With RPBE//rev-vdW-DF2, we obtain for the reaction cyclo[CH(SiCl2)CHCHCHCH]* → cyclo[CH(SiCl)CHCHCHCH]* + Cl* on Si-terminated TiSi(210) (axes b < c < a) an intrinsic activation energy of the surface step, from the adsorbed reactant of 0.09 eV.

With optB88-vdW//rev-vdW-DF2, we obtain for *CH3CCH → *CH3CC + *H over Mo(111) (remark: the same calculation in rev-vdW-DF2 missed its lab check) an intrinsic activation energy of the surface step, from the adsorbed reactant of 0.58 eV and an energy of the activated complex relative to the reactant in the gas phase of -2.38 eV.

With RPBE//rev-vdW-DF2, we obtain for the reaction CH3N(CH2)CH2CH2N(CH3)CH3* → CH3N(CH)CH2CH2N(CH3)CH3* + H* on Al/Ni-terminated NiAl(110) an intrinsic activation energy of the surface step, from the adsorbed reactant of 0.88 eV.

With r2SCAN+rVV10//rev-vdW-DF2, we obtain for the reaction Mo(N(CH3)2)* → Mo* + N(CH3)2* on Si-terminated Mo5Si3(110) (remark: the same calculation in rev-vdW-DF2 missed its lab check) an intrinsic activation energy of the surface step, from the adsorbed reactant of 1.45 eV.

With RPBE//rev-vdW-DF2, we obtain for the reaction CH3CHC(O)CHCCHCHCH* → CH3CHC(O)CHCCHCHC* + H* on Ru(0001) an intrinsic activation energy of the surface step, from the adsorbed reactant of 0.29 eV.

With optB88-vdW//rev-vdW-DF2, we obtain for *Al(CH3)3Cl → *Al(CH3)3 + *Cl on Al3Ta(110) (Al-terminated) (remark: the same calculation in rev-vdW-DF2 missed its lab check; only an estimate, as no saddle converged) an intrinsic activation energy of the surface step, from the adsorbed reactant of 0.36 eV.

Calculations on the reaction HCl* → Cl* + H* on Si-terminated CoSi2(111) precovered with 16.1 Si per nm² (slab area 1.12 × 10⁻¹⁴ cm² per cell) with rev-vdW-DF2 (remark: this method missed its lab check on clean surfaces' barriers) yield an intrinsic activation energy of the surface step, from the adsorbed reactant of 0.26 eV, an activation energy of the reverse reaction from the separately adsorbed products of 1.71 eV, an energy of the activated complex relative to the reactant in the gas phase of 0.06 eV and a TS energy shift, covered minus clean surface, gas-referenced of 0.06 eV.

Calculations on the elementary step Mo(CO)5* + * → Mo(CO)4* + CO* on Si-terminated Mo3Si(110) with r2SCAN+rVV10//rev-vdW-DF2 (remark: the same calculation in rev-vdW-DF2 missed its lab check; a bond is so stretched that an adsorbate may be little more than its pieces; the saddle is mainly another motion than the bond's breaking) yield an intrinsic activation energy of the surface step, from the adsorbed reactant of 0.26 eV.

Calculations on the reaction Ir(CH2CHCH2)2* → Ir(CH2CHCH2)(CH2CCH2)* + H* on Ir(111) with r2SCAN+rVV10//rev-vdW-DF2 (remark: the same calculation in rev-vdW-DF2 missed its lab check; the barrier may be far too high, as the path may not begin at the reactant's lowest pose) yield an intrinsic activation energy of the surface step, from the adsorbed reactant of 0.50 eV.

With rev-vdW-DF2, we obtain for the reaction SiH2Cl2* → SiHCl2* + H* on Si-terminated MnP-type RhSi(011) (axes b < a < c) (remark: this method missed its lab check; the top lies below the separated reactants or products) an intrinsic activation energy of the surface step, from the adsorbed reactant of -0.01 eV and an energy of the activated complex relative to the reactant in the gas phase of -0.48 eV.

With RPBE//rev-vdW-DF2, we obtain for the reaction Co(acac)* → Co(CH3C(O)CHC(CH2)O)* + H* on Co/Si-terminated CoSi(100) (acac: acetylacetonate) an intrinsic activation energy of the surface step, from the adsorbed reactant of 0.91 eV.

With RPBE//rev-vdW-DF2, we obtain for the reaction star-C4* → CCC* + C* on Al/Rh-terminated RhAl(110) (star-C4: three bare carbon atoms around a fourth) an intrinsic activation energy of the surface step, from the adsorbed reactant of 0.84 eV.

With RPBE//rev-vdW-DF2, we obtain for the decomposition step of surface-bound cyclic CH2CH2CH2CH2CH2CH2 to cyclic CH2CH2CH2CH2CH2CH plus adsorbed H on Cu(111) (remark: the reactant is unbound in this method, so this means little) an intrinsic activation energy of the surface step, from the adsorbed reactant of 1.75 eV.

With optB88-vdW//rev-vdW-DF2, we obtain for the reaction CH3NH* → CH2NH* + H* on Al/Co-terminated CoAl(110) (remark: the same calculation in rev-vdW-DF2 missed its lab check) an intrinsic activation energy of the surface step, from the adsorbed reactant of 0.55 eV.

Calculations on the reaction Al(CH3)I2* → Al(CH3)I* + I* on Al-terminated Al3Ti(110) with optB88-vdW//rev-vdW-DF2 (remark: the same calculation in rev-vdW-DF2 missed its lab check; the top lies below the separated reactants or products) yield an intrinsic activation energy of the surface step, from the adsorbed reactant of 0.03 eV and an energy of the activated complex relative to the reactant in the gas phase of -1.96 eV.

With optB88-vdW//rev-vdW-DF2, we obtain for the reaction Hf(NH)I3* → Hf(HI)NI2* on Hf/N-terminated HfN(100) (remark: the same calculation in rev-vdW-DF2 missed its lab check; the program warned about an electronic state) an intrinsic activation energy of the surface step, from the adsorbed reactant of 3.26 eV.

With rev-vdW-DF2, we obtain for the reaction NH2* → NH* + H* on Rh(111) (remark: this method missed its lab check) an intrinsic activation energy of the surface step, from the adsorbed reactant of 0.91 eV.

Calculations on the reaction CH3CHCH3* → CH3CCH3* + H* on Al-terminated γ-TiAl(110) with r2SCAN+rVV10//rev-vdW-DF2 (remark: the same calculation in rev-vdW-DF2 missed its lab check; the slab's lower magnetic state isn't used) yield an intrinsic activation energy of the surface step, from the adsorbed reactant of 1.18 eV.

With RPBE//rev-vdW-DF2, we obtain for the reaction SiI3CH2CHCH2* → CH2CHCH2* + SiI3* on Ni-terminated δ-Ni2Si(100) (axes b < a < c) (remark: only an estimate, as no saddle converged) an intrinsic activation energy of the surface step, from the adsorbed reactant of 0.61 eV and an energy of the activated complex relative to the reactant in the gas phase of -0.14 eV.

With optB88-vdW//rev-vdW-DF2, we obtain for the elementary step SiH3Cl* → SiH3* + Cl* on the Si termination of C54-TiSi2(111) at 8.8 nm⁻² Si precoverage (slab area 1.36 × 10⁻¹⁴ cm² per cell) (remark: the same calculation in rev-vdW-DF2 missed its lab check on clean surfaces' barriers) an intrinsic activation energy of the surface step, from the adsorbed reactant of 0.69 eV, an activation energy of the reverse reaction from the separately adsorbed products of 1.09 eV and an energy of the activated complex relative to the reactant in the gas phase of 0.29 eV.

Calculations on the reaction Ta(N(CH3)2)3N* → Ta(N(CH3)2)2N* + N(CH3)2* on N-terminated ε-TaN(10-11) with r2SCAN+rVV10//rev-vdW-DF2 (remark: the same calculation in rev-vdW-DF2 missed its lab check) yield an intrinsic activation energy of the surface step, from the adsorbed reactant of 0.29 eV.

Calculations on the elementary step *SiClOH → *SiOH + *Cl on tetragonal-phase MoSi2(110) with mixed Mo/Si termination with optB88-vdW//rev-vdW-DF2 (remark: the same calculation in rev-vdW-DF2 missed its lab check) yield an intrinsic activation energy of the surface step, from the adsorbed reactant of 0.03 eV.

With RPBE//rev-vdW-DF2, we obtain for the splitting of surface-bound MoO2(NH2)Br2 into surface-bound MoO2(NH2)Br and one bromine adatom on the (001) face of beta-Mo2N terminated by molybdenum and nitrogen an intrinsic activation energy of the surface step, from the adsorbed reactant of 0.06 eV.

With rev-vdW-DF2, we obtain for the reaction Al(hfac)I2* → Al(hfac)I* + I* on Al-terminated θ-CuAl2(001) (hfac: hexafluoroacetylacetonate) (remark: this method missed its lab check; an adsorbate has partly split; an earlier saddle may be higher; the top lies below the separated reactants or products) an intrinsic activation energy of the surface step, from the adsorbed reactant of -0.04 eV.

Calculations on the surface reaction Ta(CH3O)2_ads → Ta(CH3O)_ads + CH3O_ads on TaSi2(10-12), Si termination with optB88-vdW//rev-vdW-DF2 (remark: the same calculation in rev-vdW-DF2 missed its lab check) yield an intrinsic activation energy of the surface step, from the adsorbed reactant of 0.13 eV.

With optB88-vdW//rev-vdW-DF2, we obtain for CNC* dissociation into CN* and C* on Ni(111) (remark: the same calculation in rev-vdW-DF2 missed its lab check) an intrinsic activation energy of the surface step, from the adsorbed reactant of 0.58 eV.

Calculations on CH3CHC(ads) → CH2CHC(ads) + H(ads) on Al3Sc(111) with mixed Al/Sc termination with RPBE//rev-vdW-DF2 yield an intrinsic activation energy of the surface step, from the adsorbed reactant of 0.94 eV.

Calculations on *AlHF2 → *AlF2 + *H on RuAl(100) (Al-terminated) with RPBE//rev-vdW-DF2 yield an intrinsic activation energy of the surface step, from the adsorbed reactant of 1.12 eV and an energy of the activated complex relative to the reactant in the gas phase of -0.75 eV.

Calculations on CHC* → C2* + H* on Si-terminated HfSi(210) (b < c < a) with rev-vdW-DF2 (remark: this method missed its lab check) yield an intrinsic activation energy of the surface step, from the adsorbed reactant of 1.01 eV.

With optB88-vdW//rev-vdW-DF2, we obtain for Pt(PF3)3* decomposition to Pt(PF3)2* + PF3* on an Si-terminated PtSi(011) slab with axes labelled so that b < a < c (remark: the same calculation in rev-vdW-DF2 missed its lab check) an intrinsic activation energy of the surface step, from the adsorbed reactant of 0.34 eV.

Calculations on the reaction Ti(NH2)CpCl2* → TiCp(NH)Cl2* + H* on N/Ti-terminated TiN(100) with RPBE//rev-vdW-DF2 (remark: further bonds break past the saddle) yield an intrinsic activation energy of the surface step, from the adsorbed reactant of 1.23 eV.

With rev-vdW-DF2, we obtain for the surface reaction SiI2N(C(CH3)(NCH3))(CH3)(ads) → Me-amd(ads) + SiI2(ads) on IrSi(011) (Si termination, b < a < c) (Me-amd: N,N'-dimethylacetamidinate) (remark: this method missed its lab check) an intrinsic activation energy of the surface step, from the adsorbed reactant of 0.52 eV.